DFT results

At the Boltzmann equation in r2SCAN level, the cesium sodium tantalum oxide Cs$_{2}$NaTaO$_{4}$ [P2$_{1}$/m] (temperature: 300) shows a mean width of the phonons, as a share of their frequency, at 300 K by the Boltzmann equation in r2SCAN of 13.2 %.
According to Boltzmann equation in r2SCAN, the cesium molybdenum oxide Cs$_{2}$Mo$_{3}$O$_{10}$ [C2/c] (temperature: 300) has a mean width of the phonons, as a share of their frequency, at 300 K by the Boltzmann equation in r2SCAN of 26.0 %.
At the Boltzmann equation in r2SCAN level, pseudo-scheelite cesium perrhenate (temperature: 300) shows a mean width of the phonons, as a share of their frequency, at 300 K by the Boltzmann equation in r2SCAN of 59.6 %.
At the Boltzmann equation in r2SCAN level, YAB (YAB) (temperature: 300) shows a mean width of the phonons, as a share of their frequency, at 300 K by the Boltzmann equation in r2SCAN of 1.0 % and a share of the lattice thermal conductivity that is tunnelling between modes at 300 K by the Boltzmann equation in r2SCAN of 6 %.
At the Boltzmann equation in r2SCAN level, CsRbHfCl6 [P3m1] (temperature: 300) shows a mean width of the phonons, as a share of their frequency, at 300 K by the Boltzmann equation in r2SCAN of 11.0 %.
At the Boltzmann equation in r2SCAN level, B1 lithium chloride (temperature: 300) shows a mean width of the phonons, as a share of their frequency, at 300 K by the Boltzmann equation in r2SCAN of 20.3 %.
At the Boltzmann equation in r2SCAN level, NaLi$_{2}$AsS$_{4}$ [Pna2$_{1}$] (temperature: 300) shows a mean width of the phonons, as a share of their frequency, at 300 K by the Boltzmann equation in r2SCAN of 14.6 %.